Computed values

r2SCAN+rVV10 gives an isolated slab with 8 metal-atom layers built from bulk ferroelectric Pca21 HfO2 in the (110) orientation (polarization along c, H2O adsorbed on both sides, 3 per side per 36 Å² surface cell) (remark: this method missed its lab check) a surface energy per unit area (mean of both faces, relative to the crystal and free H2O at 0 K) of -0.32 J/m^2 and a ΔE_ads per H2O vs. the bare slab (exothermic if negative) of -1.816 eV. r2SCAN on r2SCAN+rVV10 geometries predicts that an isolated slab with 6 metal-atom layers built from bulk ferroelectric Pca21 Hf0.5Zr0.5O2 in the (010) orientation (P along c, Hf and Zr ordered on alternate planes, F substituted for 2 O per 27 Å² on each face, 2 F per O removed) (remark: not checked against measurements; it may have no barrier to the lower form; only metastable) has a surface energy per unit area (mean of both faces, relative to the crystal and free HF and H2O at 0 K) of -1.23 J/m^2, an excess energy over the bulk monoclinic (P21/c) polymorph and free HF and H2O molecules at 0 K of -284.7 meV per cation, a substitution energy per O replaced with 2 F, relative to the clean slab, with HF as reactant and H2O as by-product (negative if exothermic) of -2.644 eV and an absolute vacuum-level difference between the two surfaces of 0.01 eV. PBEsol on r2SCAN+rVV10 geometries gives a substrate-free ZrO2 film 4 cation layers thick, cut parallel to the (001) plane of the monoclinic P21/c crystal (clean slab) (remark: not checked against measurements) a surface energy per unit area (mean of both faces) of 1.52 J/m^2, a relative energy ΔE referenced to monoclinic P21/c bulk of 637.4 meV per cation and an absolute vacuum-level difference between the two surfaces of 0.00 eV. optB88-vdW//rev-vdW-DF2 predicts that the (213) TaAl3 surface (I4/mmm) (outer planes as cut: Al/Al/Ta/Al at depths of 0.0/0.4/0.7/1.1 Å, axes: 3.8 × 3.8 × 8.6 Å) (remark: not checked against measurements) has a surface energy per unit area (at mid-range chemical potentials) of 1.78 J/m^2. LDA on r2SCAN+rVV10 geometries predicts that a free-standing θ-Al2O3(001) slab (C2/m) with 6 cation layers (indices based on a 11.8 × 2.9 × 5.6 Å unit cell, 2×1 supercell, coverage of 1 NH3 per 34 Å² on each side) (remark: not checked against measurements) has a surface energy per unit area (mean of both faces, relative to the crystal and free NH3 at 0 K) of 1.03 J/m^2, a total energy referenced to the bulk alpha phase (corundum structure, R-3c) and isolated NH3 molecules (T = 0 K) of 310.5 meV per cation, an energy of the crystal that it was cut from relative to the bulk α (corundum, R-3c) phase of 127.8 meV per cation and a ΔE_ads per NH3 vs. the bare slab (exothermic if negative) of -3.440 eV. rev-vdW-DF2 predicts that the (011) Ni2Si surface (Pnma) (outer planes as cut: Si2/Ni2/Ni2/Ni2 at depths of 0.0/0.2/1.0/1.4 Å, axes: 5.0 × 3.7 × 7.0 Å) (remark: not checked against measurements) has a surface energy per unit area of 2.35 J/m^2. r2SCAN+rVV10 gives a freestanding (001)-oriented brookite (Pbca) TiO2 film 6 cation layers thick (+2% biaxially strained bare slab, indexed to a 9.2 × 5.4 × 5.1 Å cell) (remark: not checked against measurements) a surface energy per unit area (mean of both faces, relative to the equally strained crystal) of 1.30 J/m^2 and an absolute vacuum-level difference between the two surfaces of 0.00 eV. optB88-vdW//rev-vdW-DF2 gives the (111) AlIr surface (Pm-3m) (outer planes as cut: Al/Ir/Al/Ir at depths of 0.0/0.9/1.7/2.6 Å) (remark: not checked against measurements) a surface energy per unit area (at mid-range chemical potentials) of 1.83 J/m^2. RPBE on rescaled PBEsol geometries gives the (5 5 -2) face of Ta (Im-3m) (miscut from (110), without reconstruction) (remark: not checked against measurements) a surface energy per unit area of 2.46 J/m^2. RPBE//rev-vdW-DF2 gives the (10-11) Al5W surface (P6322) (outer planes as cut: Al/W/Al/W at depths of 0.0/0.3/0.6/0.9 Å) (remark: not checked against measurements) a surface energy per unit area (at mid-range chemical potentials) of 2.24 J/m^2.